DFT results

According to optB88-vdW//rev-vdW-DF2, the reaction Mo(PhEt)2(g) + 8 N2H4(g) → Mo(s) + 16 HCN(g) + 18 H2(g) (PhEt: ethylbenzene) (remark: this method missed its lab check, putting depositions too far uphill) has a reaction energy (electronic) of 18.22 eV, a reaction Gibbs energy at 200 °C with all gaseous species at partial pressures of 1 bar of -3.75 eV, a reaction Gibbs energy at 300 °C with all gaseous species at partial pressures of 1 bar of -7.29 eV and a reaction Gibbs energy at 400 °C with all gaseous species at partial pressures of 1 bar of -10.87 eV.
According to rev-vdW-DF2, the reaction MoO2Cl2(g) + 4 SiHCl3(g) + 3 H2(g) → MoSi2(s) + 2 SiCl3OH(g) + 8 HCl(g) (remark: this method missed its lab check, putting depositions too far uphill) has a reaction energy (electronic) of 1.81 eV, a reaction Gibbs energy at 200 °C with all gaseous species at partial pressures of 1 bar of 0.68 eV, a reaction Gibbs energy at 300 °C with all gaseous species at partial pressures of 1 bar of 0.41 eV and a reaction Gibbs energy at 400 °C with all gaseous species at partial pressures of 1 bar of 0.14 eV.
At the rev-vdW-DF2 level, the reaction Rh(C2H4)2Cp(g) + 18 HCOOH(g) → Rh(s) + 27 CO(g) + 31/2 H2(g) + 9 H2O(g) (remark: this method missed its lab check, putting depositions too far uphill) shows a reaction energy (electronic) of 28.48 eV, a reaction Gibbs energy at 200 °C with all gaseous species at partial pressures of 1 bar of 2.02 eV, a reaction Gibbs energy at 300 °C with all gaseous species at partial pressures of 1 bar of -2.53 eV and a reaction Gibbs energy at 400 °C with all gaseous species at partial pressures of 1 bar of -7.09 eV.
At the RPBE//rev-vdW-DF2 level, the reaction 2 TiI4(g) + SiCl4(g) + 4 H2(g) → TiSi(s) + TiCl4(g) + 8 HI(g) (remark: this method missed its lab check, putting depositions too far uphill) shows a reaction energy (electronic) of 5.33 eV, a reaction Gibbs energy at 200 °C with all gaseous species at partial pressures of 1 bar of 3.62 eV, a reaction Gibbs energy at 300 °C with all gaseous species at partial pressures of 1 bar of 3.31 eV and a reaction Gibbs energy at 400 °C with all gaseous species at partial pressures of 1 bar of 3.01 eV.
At the r²SCAN+rVV10//rev-vdW-DF2 level, the reaction 1/2 [RuF5]2(g) + 5/2 H2(g) → Ru(s) + 5 HF(g) (remark: this method missed its lab check, putting depositions too far uphill) shows a reaction energy (electronic) of -2.96 eV, a reaction Gibbs energy at 200 °C with all gaseous species at partial pressures of 1 bar of -4.19 eV, a reaction Gibbs energy at 300 °C with all gaseous species at partial pressures of 1 bar of -4.51 eV and a reaction Gibbs energy at 400 °C with all gaseous species at partial pressures of 1 bar of -4.81 eV.
According to rev-vdW-DF2, Rh(CH2CHCH2)3(g) + Al(CH3)3(g) → RhAl(s) + 2 CH3CHCH2(g) + 3 C2H4(g) (remark: this method missed its lab check, putting depositions too far uphill) has a reaction energy (electronic) of -1.86 eV, a reaction Gibbs energy at 200 °C with all gaseous species at partial pressures of 1 bar of -4.00 eV, a reaction Gibbs energy at 300 °C with all gaseous species at partial pressures of 1 bar of -4.43 eV and a reaction Gibbs energy at 400 °C with all gaseous species at partial pressures of 1 bar of -4.85 eV.
At the r²SCAN+rVV10//rev-vdW-DF2 level, the reaction 33/5 Al3Sc(s) + ScCp3(g) → 99/20 Al4C3(s) + 1/20 Sc2C3(s) + 15/2 ScH2(s) (remark: this method missed its lab check, putting depositions too far uphill) shows a reaction energy (electronic) of -11.68 eV, a reaction Gibbs energy at 200 °C with all gaseous species at partial pressures of 1 bar of -11.23 eV, a reaction Gibbs energy at 300 °C with all gaseous species at partial pressures of 1 bar of -10.77 eV and a reaction Gibbs energy at 400 °C with all gaseous species at partial pressures of 1 bar of -10.33 eV.
According to r²SCAN+rVV10//rev-vdW-DF2, the reaction 2 Ni(tmeda)Cl2(g) + 8 SiHCl3(g) → Ni2Si(s) + 2 tmeda(g) + 7 SiCl4(g) + 4 H2(g) (tmeda: tetramethylethylenediamine) (remark: this method missed its lab check, putting depositions too far uphill) has a reaction energy (electronic) of -1.93 eV, a reaction Gibbs energy at 200 °C with all gaseous species at partial pressures of 1 bar of -3.71 eV, a reaction Gibbs energy at 300 °C with all gaseous species at partial pressures of 1 bar of -4.01 eV and a reaction Gibbs energy at 400 °C with all gaseous species at partial pressures of 1 bar of -4.31 eV.